{"compound": "HfMo₃Mn₈", "space_group": "No. 156", "method": "r2SCAN", "density of states at the Fermi level [per eV per atom]": 0.69}